With r²SCAN, we obtain for Co2Ge2Ni in R3m, #160 (at 8 GPa) a near-Fermi-level density of states (DOS, window half-width ≈ 0.2 eV) of 0.471 states/eV per atom.

With PET-OMat-S (machine-learned potential), we obtain for Au7Ga in Fm-3m a cell volume per atom of 17.8 A^3/atom.

With PBEsol, we obtain for wurtzite OZn in P63mc, #186 (+1.5% shear strain between [1-100] and [11-20]) a lowest zone-centre optic mode frequency (negative when imaginary) of 87.69 cm-1.

With TASK, we obtain for Al2AsP in R-3m, #166 an average electron effective mass of 0.23 mₑ.

Calculations on Ag2ClHO in P4mm, #99 with rVV10 yield a computed VBM–CBM gap of 0.00 eV.

Calculations on Ge2SSeTe2 in P3m1, #156 with M11-L yield a near-Fermi-level density of states (DOS, window half-width ≈ 0.4 eV) of 0.529 states/eV per atom.

With PBEsol, we obtain for K3P in P63/mmc, #194 (+3.6% biaxial strain in the (0001) plane) a lowest zone-centre optic mode frequency (negative when imaginary) of 52.07 cm-1.

With vdW-DF-cx, we obtain for Ge2NiPd2Ru in P-4m2, #115 a near-Fermi-level density of states (DOS, window half-width ≈ 0.2 eV) of 0.825 states/eV per atom.

With PBEsol, we obtain for In2MgSe6Zn2 in P1, #1 (-1% biaxial strain in the (100) plane) a computed Eg (direct) of 0.872 eV.

Calculations on Cu2S2SeSn in Imm2, #44 with r²SCAN (remark: without LO-TO splitting) yield a highest optical phonon frequency at Γ of 342 cm-1.

Calculations on Al2Cu2Ga in P-3m1, #164 with HSE06 yield a ΔEf of -0.13 eV/atom.

With LAK, we obtain for F6MgSn in Fm-3m, #225 a cell volume per atom of 15.2 A^3/atom.

With r²SCAN, we obtain for NiPt2Ta in I4/mmm, #139 a near-Fermi-level density of states (DOS, window half-width ≈ 0.2 eV) of 0.402 states/eV per atom, a mean Fermi speed of 5.047 10⁵ m/s, a direction-averaged Drude plasma frequency of 4.588 eV, a ħω_p,ab of 4.375 eV, an ωp ∥ c of 4.986 eV and a direction-averaged resistivity scaling figure of merit (ρ0λ) of 13.24 10⁻¹⁶ Ω m².

Calculations on CsAuF4 in Immm with PBEsol yield a cell volume per atom of 19.1 A^3/atom.

Calculations on GeMg2Sb4Si in I-4, #82 with SG4 yield a ΔEf of 0.03 eV/atom.

With LDA, we obtain for ScSn2 in Cmcm a ΔEf of -0.54 eV/atom.

With PET-OMat-S (machine-learned potential), we obtain for Hf3Sn2Ta3 in R32, #155 a cell volume per atom of 20.3 A^3/atom.

With PET-OMAD-S (machine-learned potential), we obtain for AsInTeZn in R3m, #160 an elastic stiffness coefficient c44 of 19.21 GPa, a νH of 0.297, a longitudinal wave speed cL in a polycrystal of 3.793 km s⁻¹, a transverse acoustic velocity vT in polycrystalline form of 2.039 km s⁻¹ and a θD from the mean sound velocity of 222.7 K.

Calculations on Y4Cu3Ir in Im-3m with PET-OMAD-S (machine-learned potential) yield a cell volume per atom of 19.8 A^3/atom.

Calculations on MgO in P3m1 (on the lattice of ZnO) with r²SCAN yield an average nearest-neighbor distance of 1.969 Å and an average of the 4 shortest interatomic distances from the Mg site of 1.972 Å.

With PBEsol, we obtain for CaY3Pt4Zn2 in C2 a near-Fermi-level density of states (DOS, window half-width ≈ 0.2 eV) of 0.561 states/eV per atom, a Hill-averaged shear modulus GH of 39.72 GPa, a polycrystalline Young's modulus (Hill) of 106.7 GPa, a νH of 0.343, a longitudinal wave speed cL in a polycrystal of 4.063 km s⁻¹ and a transverse acoustic velocity vT in polycrystalline form of 1.986 km s⁻¹.

With PBEsol, we obtain for Al2HfO5 in Cmcm, #63 a cell volume per atom of 11.0 A^3/atom.

With PET-OMat-S (machine-learned potential), we obtain for AuNi in P4/nmm, #129 (at 2 GPa) a lowest zone-centre optic mode frequency (negative when imaginary) of 73.60 cm-1.

With B1WC, we obtain for CdLi4N2 in R-3m, #166 a computed VBM–CBM gap of 1.56 eV.

Calculations on Al2Ru in P4/mmm with HSE06 (remark: doubtful: it includes the strain energy of another functional's geometry) yield a ΔEf of -0.73 eV/atom.

With PBEsol, we obtain for Ga2AlAsN2 in P3m1 a cell volume per atom of 14.2 A^3/atom.

Calculations on CGeSi2 in Pmn21, #31 (-1.2% uniaxial strain along [010]) with LDA yield a near-Fermi-level density of states (DOS, window half-width ≈ 0.2 eV) of 0.157 states/eV per atom, an energy relative to the unstrained structure of 1.212 meV/atom and an axial stress under uniaxial loading (tensile positive) of -2.156 GPa.

Experimentally, Al2S3 (α, P61) has a band gap of 4.1 eV (300 K). With HSE06+D3(BJ), we obtain for Al2S3 in P3m1, #156 a computed Eg (direct) of 3.329 eV.

Calculations on Cl2F4K2S in I4/m, #87 with mBEEF yield an orientationally averaged effective hole mass (harmonic average) of 1.428 mₑ.

Calculations on La2Rh in R-3m, #166 (-2.4% biaxial strain in the (0001) plane) with rMGGAC yield a near-Fermi-level density of states (DOS, window half-width ≈ 0.2 eV) of 0.971 states/eV per atom and a mean Fermi speed of 3.601 10⁵ m/s.

With MS1, we obtain for CuNiH3 in Pm-3m (on the lattice of LiNiH3) a near-Fermi-level density of states (DOS, window half-width ≈ 0.2 eV) of 0.154 states/eV per atom and a highest spin moment of any atom of 0.000 Bohr magnetons.

With PBEsol, we obtain for In2LaNi4Y in P-6m2, #187 (remark: without LO-TO splitting) a highest optical phonon frequency at Γ of 212 cm-1.